DFT results

When the band of the Zn-C stretch of CH2 bonded to C and Zn (one mode per cell) at the reacting site before the step ZnEt* → Zn* + Et* (earlier: ZnEt2 dissociates at its bond to Et) on adsorbate-free Ir(111) (A_cell = 1.0 nm²) is calculated with r²SCAN+rVV10 (remark: noisy force constants), the Cartesian IFC between the bonded atoms in the bond direction is 9.2 eV/Å².
When the band of the Al-N stretch of NH2 bonded to Al and Hf (mixed with the antisymmetric Al-N stretch of NH bonded to three Al; one mode per cell) at the reacting site after the step N-H* + HfCl4 → N-HfCl3* + HCl on AlN(10-10) fully covered with Al–NH2 and N–H groups (one adsorbate per top-layer Al or N) (A_cell = 0.9 nm²) is calculated with r²SCAN+rVV10 (remark: noisy force constants; the product may have lower forms), the Cartesian IFC between the bonded atoms in the bond direction is 9.6 eV/Å² and the proportion of the band due to the named motion is 64 %.